{"formula": "Pb4O2SBr2", "sg": "C2/m", "case": "(010)-oriented surface, 6.1 Å film", "xc": "LDA", "remark": "doubtful: it includes the strain energy of another functional's geometry", "surface energy [J/m²]": 0.61}
{"formula": "In4AuNi", "sg": "P4/mmm", "case": "(101)-oriented surface, 11.0 Å film", "xc": "AM05", "density of states within about 0.2 eV of the Fermi level [states/eV per atom]": 0.565}